0.5 ML O(3-fold hollow)/Mo(110)-(2×1), Al atom (bonded to 3 C, and to O of the surface) of intact adsorbed AlMe3, coverage 0.89 per nm²
functional: r²SCAN on r²SCAN+rVV10 geometries
remark: at best metastable, as a reacted form is lower
Q_Bader of Al (ground state): 2.33 e
Bader charge of Al with the core hole (hole charge included): 2.42 e
Bader electrons gained by the adsorbate upon core-hole creation (overestimates the charge transfer): 0.43

α-aluminum(III) oxide, hydrogen interstitial (H_i), charge +1, atom: Al with 6 O at 1.77 to 2.18 Å, 2.0 Å from the defect
functional: DFT-r2SCAN
QTAIM atomic charge of Al in the ground state: 2.50 e
Al Bader charge variation ΔQ with respect to the perfect lattice: -0.01 e

tantalum(III) nitride (TaN) in P-6m2, aluminum hopping between interstitial positions
functional: DFT-r2SCAN
q_Bader(Al) at the transition state: 1.82 e
magnetic moment of Al at the transition state: 0.0 μB
relaxation volume ΔV_rel at the transition state: 21.9 Å³
nearest aluminum-nitrogen distance at the transition state: 1.76 Å
nearest aluminum-tantalum distance at the transition state: 2.27 Å

monoclinic HfO2 in P21/c, Al on Hf's site next to Al on Hf's site, charge -2, atom: Al with 5 O at 1.85 to 2.02 Å, part of the defect
functional: DFT-r2SCAN
QTAIM atomic charge of Al in the ground state: 2.51 e

clean NiAl(110) slab, surface Al atom (bonded to 6 Ni and 3 Al, and to Cl of the adsorbate; 0.1 Å above the adsorbate-free surface's top heavy atom; one of 4 alike) beside intact adsorbed SnCl4, coverage 1.08 per nm²
functional: r²SCAN on r²SCAN+rVV10 geometries
remark: partly dissociated, with a bond stretched by over 18%; at best metastable, as a reacted form is lower
Q_Bader of Al (ground state): 1.80 e
Bader charge of Al with the core hole (hole charge included): 0.40 e

bare AlN(10-10), surface Al atom (bonded to 3 N, and to Cl of the adsorbate; level with the adsorbate-free surface's top heavy atom; Al-N 1.84 to 1.91 Å, Al-adsorbate Cl 2.29 Å; one of 2 alike) beside intact adsorbed HfCl4, coverage 1.08 per nm²
functional: r²SCAN on r²SCAN+rVV10 geometries
Q_Bader of Al (ground state): 2.40 e
Bader charge of Al with the core hole (hole charge included): 2.62 e

an extra Al atom in amorphous Si2N2O, charge 0, mean over cells' lowest sites
functional: DFT-r2SCAN
remark: a learned potential made the glass; charge or spin leaves the guest in some cells; the guest binds to a flaw of the glass in some cells
electrons lost by Al according to Bader charge analysis: 2.55 e
total magnetisation: 1 μB

α-quartz SiO2(0001) with 9.7 geminal silanols per nm², Al atom (bonded to O and 2 C, and to O of the surface) of intact adsorbed AlMe2(OiPr), coverage 0.70 per nm²
functional: r²SCAN on r²SCAN+rVV10 geometries
Q_Bader of Al (ground state): 2.36 e
Bader charge of Al with the core hole (hole charge included): 2.57 e
Bader electrons gained by the adsorbate upon core-hole creation (overestimates the charge transfer): 0.13